Sb2 Sc3 Te1 (Immm), Cl_i / r²SCAN+rVV10 / binding energy of one added Cl atom -0.73 eV / volume that one added Cl atom takes up 31.5 Å³ / change of the cell's net moment with one Cl atom added 0.00 μB
Ir1 Sb2 (P21/c) / r²SCAN / bulk modulus 129 GPa
(C5H9N4)(CH3O3S)·H2O (P-1) / r²SCAN+rVV10 / net magnetic moment 0.00 μB/atom
As1 K1 Zn1 (P63/mmc), neutral v_Zn / r²SCAN / change of the net moment by a vacancy 0.00 μB
chalcopyrite CuGaTe2 / r²SCAN+rVV10 / density 6.00 g/cm³ / cohesive energy 3.36 eV/atom; vs experiment: density 5.99 g/cm³ (chalcopyrite), cohesive energy 3.239 eV per atom (heat of atomization)
Ge1 Mg2 N4 Sn1 (Pc) / r²SCAN / net magnetic moment 0.00 μB/atom
Bi2 Se5 Te1 (Cmcm), (010) surface / r²SCAN+rVV10 / surface energy 0.18 J/m2
Co2 Mn1 (P-3m1) / r²SCAN / bulk modulus 161 GPa
Cu2 Li1 Ni1 (Cmmm), (021) surface / the study of adsorption in HSE06+D4 (starting from r²SCAN's structures) / adsorption energy of COOH by HSE06+D4 -2.38 eV / adsorption energy of COOH less that of HCOO by HSE06+D4 0.32 eV / adsorption energy of HCOO by HSE06+D4 -2.70 eV
NiSc4O8 (Cmmm) / r²SCAN+U+rVV10 / density 4.71 g/cm³ / energy above competing phases 360 meV/atom
Cd2 S3 Zn1 (Cmc21) / r²SCAN+rVV10, without spin-orbit coupling, averaged at 300 K, over all directions / mean hole mass 1.13 mₑ
Al8 Fe4 Tb1 (I4/mmm) / r²SCAN / volume 14.6 Å³/atom
TiNb5C4 (C2/m), (001) surface / r²SCAN / work function 3.26 eV
B16 Os1 Pt15 (Cm) / r²SCAN / shear modulus 52 GPa / Young's modulus 144 GPa
ZnGaAlSe4 (I-4) / r²SCAN / net magnetic moment 0.00 μB/atom
Bi24NbSb7S48 (P1) / HSE06 / theoretical band gap 1.01 eV